DFT results

| Compound | Symmetry | System | Method | Remark | Result |
|---|---|---|---|---|---|
| K$_2$CuVSe$_4$(100) | Fddd | 6.9 Å film | DFT-PBEsol | doubtful | surface energy 0.84 J/m² |
| RhPt$_5$Pd$_4$(110) | P4/mmm | 7.8 Å film | DFT-PBEsol | - | work function 5.44 eV |
| HfNbTe4 | P-3m1 | neutral Nb vacancy, 24-atom cell, from the pure elements | r2SCAN+rVV10 | doubtful: it includes the strain energy of another functional's geometry | defect formation energy 2.44 eV |
| BaRh$_4$SO$_7$ | Cm | middle pair | PET-OMat-S (machine-learned potential) | doubtful: the cells may differ in a second way, such as a distortion that only some of them made, so their differences needn't come from the stated change | interaction energy of the pair (negative for attraction) 0.095 eV |
| NpAsTe(100) | P4/nmm | 8.1 Å film | optB86b-vdW+SOC | - | work function 4.13 eV |
| SnGe$_5$ | Cm | neutral tin vacancy (site 1 of 2), 36-atom cell, Ge-rich | DFT (LDA) | doubtful: it includes the strain energy of another functional's geometry | defect formation energy 2.55 eV |
| Ca2Cu3ZnGa4 | P-4m2 | Sn substituting for Ga (site 3 of 3), 1 in 16 | DFT (r2SCAN) | doubtful: the cells may differ in a second way, such as a distortion that only some of them made, so their differences needn't come from the stated change | density of states within about 0.4 eV of the Fermi level 0.380 states/eV per atom |
| Al27Cu2Ni16 | R3m | far pair | HISS | doubtful: it includes the strain energy of another functional's geometry | interaction energy of the pair (negative for attraction) 0.017 eV |
| La$_2$Ru$_3$Co | R$\bar{3}$m | yttrium on the lanthanum site, 1 in 8 | DFT (r2SCAN) | - | substitution energy -0.38 eV |
| LaPdP | P6$_3$/mmc | barium on the lanthanum site, 1 in 8 | OFR2 | doubtful | density of states within about 0.4 eV of the Fermi level 0.211 states/eV per atom |
| Li$_5$NBr$_2$(010) | Immm | 9.0 Å film | hybrid DFT (HSE06) | - | ionization potential 3.44 eV |
| Rb3KZn2Ge2 | Pm | Cs substituting for Rb (site 3 of 3), 1 in 12 | DFT (r2SCAN) | - | lattice constant a 6.560 Å; lattice constant b 6.322 Å; lattice constant c 6.901 Å; mean distance from the doped site to its 15 nearest neighbours 3.938 Å; change in volume per atom 0.716 % |